{"compound": "(0001) surface of graphite", "system": "one impact of a neutral 36 eV Ar atom, incident along the normal, aimed at a point 0.1 Å from the highest C atom, on a line that passes 0.10 Å from C at the top and 1.36 Å from C at the top, slab at 0 K, depths below the host's highest atom, negative above it", "method": "r2SCAN molecular dynamics", "remark": "one trajectory, not a mean", "kinetic energy of the projectile (at 1 fs) [eV]": 36.03, "kinetic energy of the projectile (at 5.9 fs) [eV]": 35.79, "kinetic energy of the projectile (at 10.9 fs) [eV]": 33.66, "kinetic energy of the projectile (at 16.2 fs) [eV]": 24.30, "kinetic energy of the projectile (at 21.7 fs) [eV]": 10.11, "kinetic energy of the projectile (at 24.6 fs) [eV]": 4.92}
{"compound": "pristine W(100)", "system": "one impact of a neutral 25 eV He atom, 0° off-normal, 0 K slab, initial line of flight 1.18 Å from W in the top layer and 1.37 Å from W at z = 1.5 Å, depth z positive into the slab from the outermost host atom", "method": "r2SCAN molecular dynamics", "remark": "one trajectory, not a mean", "kinetic energy of the projectile (at 53.3 fs) [eV]": 20.97}
{"compound": "Si(100)-(2×1), with one Cl on each dimer atom", "system": "one impact of a neutral 25 eV Ar atom, incident along the normal, aimed at a point 0.1 Å from the highest Si atom, on a line that passes 0.75 Å from Cl 1.9 Å above the top and 0.10 Å from Si at the top, slab at 0 K, depths below the host's highest atom, negative above it", "method": "r2SCAN molecular dynamics", "remark": "one trajectory, not a mean", "kinetic energy of the projectile (at 1.2 fs) [eV]": 25.01, "kinetic energy of the projectile (at 7.1 fs) [eV]": 24.94, "kinetic energy of the projectile (at 13 fs) [eV]": 23.92, "kinetic energy of the projectile (at 19.3 fs) [eV]": 18.08, "kinetic energy of the projectile (at 23.8 fs) [eV]": 10.75, "kinetic energy of the projectile (at 29.6 fs) [eV]": 6.18}
{"compound": "clean monoclinic HfO2(-111) surface", "system": "one impact of a neutral 25 eV Ne atom, incident along the normal, aimed at a point 0.1 Å from the highest Hf atom, on a line that passes 1.69 Å from O at the top and 0.10 Å from Hf 0.9 Å below the top, slab at 0 K, depths below the host's highest atom, negative above it", "method": "r2SCAN molecular dynamics", "remark": "one trajectory, not a mean", "kinetic energy of the projectile (at 0.8 fs) [eV]": 25.01, "kinetic energy of the projectile (at 5 fs) [eV]": 25.00, "kinetic energy of the projectile (at 9.2 fs) [eV]": 24.87, "kinetic energy of the projectile (at 13.5 fs) [eV]": 23.46, "kinetic energy of the projectile (at 19.2 fs) [eV]": 1.97, "kinetic energy of the projectile (at 20 fs) [eV]": 0.24}
{"compound": "amorphous SiO2 slab bearing 1.4 free OH groups per square nanometer", "system": "one impact of a neutral 25 eV Ar atom, incident along the normal, on a line that passes 1.52 Å from O 3.6 Å below the top and 1.12 Å from O 6.3 Å below the top, slab at 0 K, at the moment of the greatest force on the projectile", "method": "r2SCAN molecular dynamics", "remark": "the total energy wasn't well conserved; one trajectory, not a mean; a learned potential made the glass", "kinetic energy of the projectile [eV]": 1.88}
{"compound": "bare Pt(111)", "system": "one impact of a neutral 14.3 eV Xe atom, incident at 45° from the normal, on a line that passes 1.53 Å from Pt at the top and 1.54 Å from Pt at the top, slab at 0 K, depths below the host's highest atom, negative above it", "method": "r2SCAN molecular dynamics", "remark": "one trajectory, not a mean", "kinetic energy of the projectile (at 86.7 fs) [eV]": 8.76, "kinetic energy of the projectile (at 90.3 fs) [eV]": 8.28, "kinetic energy of the projectile (at 128.8 fs) [eV]": 7.59, "kinetic energy of the projectile (at 184.9 fs) [eV]": 8.58, "kinetic energy of the projectile (at 239.8 fs) [eV]": 8.57, "kinetic energy of the projectile (at 276.5 fs) [eV]": 8.52}
{"compound": "Mo(110), with half a layer of O in threefold hollows (2×1)", "system": "one impact of a neutral 25 eV Ar atom, incident along the normal, aimed at a point 0.1 Å from the highest Mo atom, on a line that passes 1.77 Å from O 1.1 Å above the top and 1.78 Å from O 1.1 Å above the top, slab at 0 K, depths below the host's highest atom, negative above it", "method": "r2SCAN molecular dynamics", "remark": "one trajectory, not a mean", "kinetic energy of the projectile (at 41.1 fs) [eV]": 7.21, "kinetic energy of the projectile (at 51.9 fs) [eV]": 8.04, "kinetic energy of the projectile (at 62.2 fs) [eV]": 8.20, "kinetic energy of the projectile (at 72.6 fs) [eV]": 8.21, "kinetic energy of the projectile (at 93.2 fs) [eV]": 8.24, "kinetic energy of the projectile (at 103.5 fs) [eV]": 8.25}
{"compound": "single MoS2 sheet", "system": "one impact of a neutral 25 eV Ar atom, incident along the normal, on a line that passes 0.98 Å from S at the top and 1.12 Å from Mo 1.6 Å below the top, slab at 0 K, depths below the host's highest atom, negative above it", "method": "r2SCAN molecular dynamics", "remark": "one trajectory, not a mean", "kinetic energy of the projectile (at 1.2 fs) [eV]": 25.02, "kinetic energy of the projectile (at 7.1 fs) [eV]": 24.91, "kinetic energy of the projectile (at 13.1 fs) [eV]": 23.99, "kinetic energy of the projectile (at 19.3 fs) [eV]": 19.80, "kinetic energy of the projectile (at 26.6 fs) [eV]": 10.88, "kinetic energy of the projectile (at 39.6 fs) [eV]": 3.02}
{"compound": "bare Cu(111)", "system": "one impact of a neutral 25 eV Ne atom, incident along the normal, aimed at a point 0.1 Å from the highest Cu atom, on a line that passes 0.10 Å from Cu at the top and 1.36 Å from Cu 2.1 Å below the top, slab at 0 K, depths below the host's highest atom, negative above it", "method": "r2SCAN molecular dynamics", "remark": "the pseudopotentials make the closest collision's repulsion too low; one trajectory, not a mean", "kinetic energy of the projectile (at 30.9 fs) [eV]": 8.09, "kinetic energy of the projectile (at 38.2 fs) [eV]": 8.29, "kinetic energy of the projectile (at 45.5 fs) [eV]": 8.31}